Computed values

We ran PBEsol on rescaled r2SCAN geometries on decohesion at a (0001) layer of tantalum atoms substituting for ruthenium in Ru (space group #194) (Γ_Ta = 3.95 nm⁻² (1 per 4 primitive 2D cells), cell charge q = 0, cleaved between atomic planes spaced by 2.13 Å) (remark: the same calculation in r2SCAN missed its lab check) and found that its E_seg per Ta atom (bulk → relaxed cleavage surface, negative values weaken cohesion) is -0.15 eV and its change in relaxed work of separation ΔW_sep/W_sep,0 relative to the pure crystal is -1.5 %.